{"formula": "InGaZnO4", "sg": "P2/m", "case": "Ga(Zn)–Zn(Ga) complex, Ga and Zn ordered in rows, charge +1, spin 1/2, about C1 symmetry, nucleus: Zn with 4 O at 1.93 to 2.05 Å, part of the defect, 2.49 Å from the atom with the most spin", "xc": "DD-PBE0 on HSE06 geometries", "CQ(⁶⁷Zn) [MHz]": 10.3, "local spin population from Voronoi analysis [electrons]": 0.009}
{"formula": "B4 ZnO", "case": "Li(Zn)–V(Zn) complex, charge -2, spin 1/2, about C1 symmetry, nucleus: Zn with 4 O at 1.94 to 1.99 Å, 3.48 Å from the atom with the most spin", "xc": "r²SCAN on HSE06 geometries", "CQ(⁶⁷Zn) [MHz]": -6.89, "local spin population from Voronoi analysis [electrons]": -0.001}